First-principles data

Task: estimate the r2SCAN meta-GGA result for interstitial O in NiAl [Pm-3m] (another low site, O next to 3 Al and 2 Ni, 1.47 Å from the nearest ideal Ni site) (remark: not checked against measurements).
Answer: energy relative to the most stable r2SCAN site (O with 2 Al and 2 Ni neighbors) excluding zero-point energy 0.06 eV

Task: estimate the PBEsol on rescaled r²SCAN geometries result for interstitial O in TiSi2 [Fddd] (another low site, O next to 2 Si, 1.26 Å from the nearest ideal Si site) (remark: not checked against measurements).
Answer: energy relative to the most stable r2SCAN site (O with 2 Si and 1 Ti neighbors) excluding zero-point energy 0.09 eV

Task: estimate the PBEsol on rescaled r²SCAN geometries result for an interstitial H atom (Hᵢ) in Mo₃Si [Pm3̄n] (another low-lying interstitial site, hydrogen adjacent to 1 silicon and 3 molybdenum atoms, 1.63 Å from the nearest silicon position in the perfect crystal) (remark: not checked against measurements).
Answer: energy relative to the most stable r2SCAN site (H with 4 Mo neighbors) excluding zero-point energy 0.19 eV

Task: estimate the r²SCAN+rVV10 on rescaled r²SCAN geometries result for an interstitial O atom (Oᵢ) in Pd₂Si [P6̄2m] (additional low-lying site, O in 2-fold Si coordination, offset by 1.75 Å from the nearest unrelaxed Si position) (remark: not checked against measurements).
Answer: relative energy (above r2SCAN's most stable site, which has O next to 2 Si, host Si displaced off the lattice sites; without zero-point energy) 0.08 eV

Q: What does r2SCAN meta-GGA give for an interstitial O atom (Oᵢ) in RhSi [Pnma] (another low-lying interstitial site, oxygen adjacent to 1 silicon and 3 rhodium atoms, 1.20 Å from the nearest silicon position in the perfect crystal) (remark: not checked against measurements)?
A: The energy relative to the most stable r2SCAN site (O with 3 Si and 1 Rh neighbors) excluding zero-point energy is 0.13 eV.

Task: estimate the RPBE on rescaled r²SCAN geometries result for an interstitial H atom (Hᵢ) in IrSi [Pnma] (another low-lying interstitial site, hydrogen adjacent to 3 iridium and 2 silicon atoms, 1.75 Å from the nearest iridium position in the perfect crystal) (remark: not checked against measurements).
Answer: energy relative to the most stable r2SCAN site (H with 2 Ir and 2 Si neighbors) excluding zero-point energy 0.02 eV

Q: What does PBEsol on rescaled r²SCAN geometries give for an interstitial H atom (Hᵢ) in Pt [Fm3̄m] (additional low-lying site, H in 3-fold Pt coordination, offset by 1.71 Å from the nearest unrelaxed Pt position) (remark: not checked against measurements; run without spin, though r2SCAN would give the crystal moments)?
A: The energy relative to the most stable r2SCAN site (H with 4 Pt neighbors) excluding zero-point energy is 0.00 eV.

Q: What does r²SCAN+rVV10 on rescaled r²SCAN geometries give for an interstitial H atom (Hᵢ) in Ti₂AlC [P6₃/mmc] (other low-energy H site, coordination 3 Ti + 3 Al + 1 C, distance to nearest ideal Ti position 2.07 Å) (remark: not checked against measurements)?
A: The energy relative to the most stable r2SCAN site (H with 1 Al and 3 Ti neighbors) excluding zero-point energy is 0.17 eV.